DFT results

hybrid DFT (HSE06) gives Hf2RuSi2(0 1 0) surface (No. 12) (4.0 Å slab) a density of states within about 0.2 eV of the Fermi level of 0.499 states/eV per atom.

r²SCAN+SOC gives La4In3(10-10) surface (No. 148) (8.4 Å slab) a density of states within about 0.2 eV of the Fermi level of 0.875 states/eV per atom.

r²SCAN+rVV10 gives TiCoNiZn (No. 119) a density of states within about 0.2 eV of the Fermi level of 0.434 states/eV per atom and a mean Fermi velocity of 4.110 10⁵ m/s.

HISS+SOC gives Zr4AgZn (No. 123) a density of states within about 0.2 eV of the Fermi level of 0.479 states/eV per atom.